## Ni2MnGa [I4/mmm]
DFT (r2SCAN) results
mean atomic volume: 12.0 A^3/atom

## Sc4Cu3Au2 [C2/m]
DFT (r2SCAN) results
mean atomic volume: 17.5 A^3/atom

## Ca5Au2Cd [I4/mcm]
DFT (r2SCAN) results
mean atomic volume: 29.4 A^3/atom

## YAlSe3 [Cm]
r2SCAN+rVV10 results
mean atomic volume: 27.6 A^3/atom

## NiRh2Pt [I-4m2]
DFT (r2SCAN) results
mean atomic volume: 13.5 A^3/atom

## CaPdAl3 [I4mm]
DFT (r2SCAN) results
mean atomic volume: 19.6 A^3/atom

## Ag3Bi3InSe8 [R-3m]
r2SCAN+rVV10 results
mean atomic volume: 25.0 A^3/atom

## Ag5Al3 [Fmm2]
DFT (r2SCAN) results
mean atomic volume: 16.5 A^3/atom

## CsBiZnF6 [P-31c]
DFT (r2SCAN) results
mean atomic volume: 20.9 A^3/atom

## Cu2ZnO4 [R3m]
DFT (r2SCAN) results
mean atomic volume: 10.1 A^3/atom

## BaSr2O [Fd-3m]
r2SCAN+rVV10 results
mean atomic volume: 42.8 A^3/atom

## BaSr4U3O14 [Cmce]
DFT (r2SCAN) results
mean atomic volume: 16.2 A^3/atom